Calculated properties

Compound, Symmetry, Case, Method, Remark, Isotropic hyperfine parameter a for ¹¹B [MHz], Dipolar hyperfine coupling T of ¹¹B (A∥ = a_iso + 2T) [MHz], ¹¹B quadrupolar coupling constant CQ [MHz], Integrated spin magnetization in the atom's Voronoi volume [electrons]
h-boron nitride, -, "magnesium replacing boron, at the measured lattice, charge 0, spin 1/2, about C1 symmetry, nucleus: B with 3 N at 1.42 to 1.45 Å, 1.42 Å from the atom with the most spin", PBEsol on HSE06 geometries, -, -7.97, 3.47, 3.41, 0.007
wurtzite gallium mononitride, "P63mc, no. 186", "boron–indium defect pair (B_Ga–In_Ga), charge +1, spin 1/2, about C1 symmetry, nucleus: B with 3 N at 1.51 to 1.54 Å, part of the defect, 2.78 Å from the atom with the most spin", PBEsol on HSE06 geometries, -, 0.91, 0.41, 3.40, 0.000
wurtzite aluminium nitride, -, "boron–boron defect pair (B_Al–B_Al), charge +1, spin 1/2, about C1 symmetry, nucleus: B with 4 N at 1.60 to 1.66 Å, part of the defect, 1.6 Å from the atom with the most spin", DD-PBE0 on HSE06 geometries, -, -22.7, 2.61, -0.25, -0.012
4H-carborundum, "P63mc, no. 186", "boron replacing carbon next to vanadium replacing silicon, 4H polytype, charge -1, spin 1/2, on the quasi-cubic site of C and the quasi-cubic site of Si, about Cs symmetry, nucleus: B with 3 Si at 1.92 to 1.93 Å and 1 V at 2.00 Å, part of the defect, 2.0 Å from the atom with the most spin", PBEsol on HSE06 geometries, a mean over unlike nuclei or directions; sensitive to the k-mesh, -15.1, 1.84, 0.18, -0.017